DFT results

Sr$_3$IrO$_6$ (P1, no. 1) was studied in r2SCAN, where its shear modulus μ equals 44.0 GPa, its Young's modulus of elasticity equals 115 GPa, its Poisson's coefficient ν equals 0.31, its crystal density equals 6.44 g/cm3, its bulk modulus under hydrostatic loading equals 101 GPa and its universal anisotropy index A^U equals 0.38. Within r2SCAN, Ca$_2$SnIrO$_6$ (P2$_1$/c, no. 14) is found to have a shear modulus μ of 74.9 GPa, a Young's modulus of elasticity of 197 GPa, a Poisson's coefficient ν of 0.31, a crystal density of 6.76 g/cm3, a bulk modulus under hydrostatic loading of 176 GPa and a universal anisotropy index A^U of 0.26. Within r2SCAN, Ti3Ni4Zn (R-3m) is found to have a shear modulus μ of 54.4 GPa, a Young's modulus of elasticity of 147 GPa, a Poisson's coefficient ν of 0.36, a crystal density of 7.13 g/cm3, a bulk modulus under hydrostatic loading of 171 GPa and a universal anisotropy index A^U of 0.42. MnNi$_6$Zn (P4/mmm, no. 123) was studied in r2SCAN, where its shear modulus μ equals 90.0 GPa, its Young's modulus of elasticity equals 233 GPa, its Poisson's coefficient ν equals 0.30, its crystal density equals 8.87 g/cm3, its bulk modulus under hydrostatic loading equals 192 GPa and its universal anisotropy index A^U equals 1.4. Within r2SCAN, Nb$_2$V$_3$Mo$_6$ (C2/m, no. 12) is found to have a shear modulus μ of 80.9 GPa, a Young's modulus of elasticity of 217 GPa, a Poisson's coefficient ν of 0.34, a crystal density of 8.99 g/cm3, a bulk modulus under hydrostatic loading of 232 GPa and a universal anisotropy index A^U of 0.65. C4H5AgN2 (P21/c) was studied in r²SCAN+rVV10, where its shear modulus μ equals 14.8 GPa, its Young's modulus of elasticity equals 36.8 GPa, its Poisson's coefficient ν equals 0.25, its crystal density equals 2.69 g/cm3, its bulk modulus under hydrostatic loading equals 18.2 GPa and its universal anisotropy index A^U equals 4.5. Co$_2$MnAl (P4/mmm, no. 123) was studied in r2SCAN, where its shear modulus μ equals 121 GPa, its Young's modulus of elasticity equals 302 GPa, its Poisson's coefficient ν equals 0.24, its crystal density equals 7.30 g/cm3, its bulk modulus under hydrostatic loading equals 196 GPa and its universal anisotropy index A^U equals 0.87. Within r2SCAN, Ir$_2$PtZn$_4$ (Cmmm, no. 65) is found to have a shear modulus μ of 68.1 GPa, a Young's modulus of elasticity of 181 GPa, a Poisson's coefficient ν of 0.33, a crystal density of 13.3 g/cm3, a bulk modulus under hydrostatic loading of 179 GPa and a universal anisotropy index A^U of 0.73. ordered Mg$_{0.5}$Zn$_{0.5}$Hf$_{0.5}$Zr$_{0.5}$ (P4mm, no. 99) was studied in r2SCAN, where its shear modulus μ equals 41.6 GPa, its Young's modulus of elasticity equals 107 GPa, its Poisson's coefficient ν equals 0.28, its crystal density equals 7.39 g/cm3, its bulk modulus under hydrostatic loading equals 81.2 GPa and its universal anisotropy index A^U equals 1.5. La$_3$PtO$_7$ (Cmcm, no. 63) was studied in r2SCAN, where its shear modulus μ equals 55.8 GPa, its Young's modulus of elasticity equals 145 GPa, its Poisson's coefficient ν equals 0.30, its crystal density equals 7.52 g/cm3, its bulk modulus under hydrostatic loading equals 114 GPa and its universal anisotropy index A^U equals 0.65. Experimentally, OsO2 (P42/mnm) has a density of 11.37 g/cm³ (single crystal). rutile-type OsO$_2$ was studied in r2SCAN, where its shear modulus μ equals 109 GPa, its Young's modulus of elasticity equals 292 GPa, its Poisson's coefficient ν equals 0.34, its crystal density equals 11.6 g/cm3, its bulk modulus under hydrostatic loading equals 304 GPa and its universal anisotropy index A^U equals 4.7. Within r2SCAN, LaAlSn (P3m1) is found to have a shear modulus μ of 40.4 GPa, a Young's modulus of elasticity of 98.8 GPa, a Poisson's coefficient ν of 0.22, a crystal density of 5.79 g/cm3, a bulk modulus under hydrostatic loading of 54.9 GPa and a universal anisotropy index A^U of 1.2. La6MgGe2Se14 (P3) was studied in r²SCAN+rVV10, where its shear modulus μ equals 29.6 GPa, its Young's modulus of elasticity equals 75.8 GPa, its Poisson's coefficient ν equals 0.28, its crystal density equals 5.74 g/cm3, its bulk modulus under hydrostatic loading equals 57.3 GPa and its universal anisotropy index A^U equals 0.11. BaCuAl (P2$_1$3, no. 198) was studied in r2SCAN, where its shear modulus μ equals 19.5 GPa, its Young's modulus of elasticity equals 50.6 GPa, its Poisson's coefficient ν equals 0.30, its crystal density equals 4.73 g/cm3, its bulk modulus under hydrostatic loading equals 42.4 GPa and its universal anisotropy index A^U equals 0.02. Within r2SCAN, NaZnHP$_2$O$_7$ (P$\bar{1}$, no. 2) is found to have a shear modulus μ of 35.7 GPa, a Young's modulus of elasticity of 90.6 GPa, a Poisson's coefficient ν of 0.27, a crystal density of 3.39 g/cm3, a bulk modulus under hydrostatic loading of 64.1 GPa and a universal anisotropy index A^U of 0.46. SrAg10Zn2 (Fmmm) was studied in r2SCAN, where its shear modulus μ equals 23.1 GPa, its Young's modulus of elasticity equals 63.5 GPa, its Poisson's coefficient ν equals 0.37, its crystal density equals 8.90 g/cm3, its bulk modulus under hydrostatic loading equals 83.7 GPa and its universal anisotropy index A^U equals 0.96. LaNi$_2$GeP (P4/nmm, no. 129) was studied in r2SCAN, where its shear modulus μ equals 71.3 GPa, its Young's modulus of elasticity equals 182 GPa, its Poisson's coefficient ν equals 0.27, its crystal density equals 7.46 g/cm3, its bulk modulus under hydrostatic loading equals 134 GPa and its universal anisotropy index A^U equals 0.42. PbSn(PO$_4$)$_2$ (P2$_1$/c, no. 14) was studied in r2SCAN, where its shear modulus μ equals 41.9 GPa, its Young's modulus of elasticity equals 103 GPa, its Poisson's coefficient ν equals 0.23, its crystal density equals 5.38 g/cm3, its bulk modulus under hydrostatic loading equals 58.4 GPa and its universal anisotropy index A^U equals 0.84. Ca2RuZn6 (P-3m1) was studied in r2SCAN, where its shear modulus μ equals 28.6 GPa, its Young's modulus of elasticity equals 75.4 GPa, its Poisson's coefficient ν equals 0.32, its crystal density equals 5.91 g/cm3, its bulk modulus under hydrostatic loading equals 69.6 GPa and its universal anisotropy index A^U equals 1.7. Hf$_2$Zr$_6$Pd$_3$Ag (P4/mmm, no. 123) was studied in r2SCAN, where its shear modulus μ equals 50.2 GPa, its Young's modulus of elasticity equals 133 GPa, its Poisson's coefficient ν equals 0.32, its crystal density equals 9.14 g/cm3, its bulk modulus under hydrostatic loading equals 125 GPa and its universal anisotropy index A^U equals 0.85. Within r²SCAN+rVV10, C18H30CdN4O6S2 (P-1) is found to have a shear modulus μ of 7.1 GPa, a Young's modulus of elasticity of 18.7 GPa, a Poisson's coefficient ν of 0.31, a crystal density of 1.77 g/cm3, a bulk modulus under hydrostatic loading of 14.2 GPa and a universal anisotropy index A^U of 2.4. BaMnPtO$_6$ (P312, no. 149) was studied in r2SCAN, where its shear modulus μ equals 38.9 GPa, its Young's modulus of elasticity equals 103 GPa, its Poisson's coefficient ν equals 0.33, its crystal density equals 6.19 g/cm3, its bulk modulus under hydrostatic loading equals 93.6 GPa and its universal anisotropy index A^U equals 1.2. Within r2SCAN, Ca2InAlO5 (Cmc21) is found to have a shear modulus μ of 62.6 GPa, a Young's modulus of elasticity of 156 GPa, a Poisson's coefficient ν of 0.25, a crystal density of 4.61 g/cm3, a bulk modulus under hydrostatic loading of 83.7 GPa and a universal anisotropy index A^U of 1.8. When SiO2 (Cc) is measured, the density is 2.27 g/cm³ (tridymite (monoclinic)). When SiO2 (amorphous) is measured, the Poisson's ratio is 0.17. When SiO2 (amorphous, fused quartz) is measured, the Young's modulus is 73 GPa and the bulk modulus is 36.9 GPa (293 K). When SiO2 (amorphous, vitreous) is measured, the shear modulus is 31 GPa (298 K). Within r2SCAN, SiO$_2$ (Cc, no. 9) is found to have a shear modulus μ of 24.0 GPa, a Young's modulus of elasticity of 52.3 GPa, a Poisson's coefficient ν of 0.09, a crystal density of 2.22 g/cm3, a bulk modulus under hydrostatic loading of 18.7 GPa and a universal anisotropy index A^U of 2.1.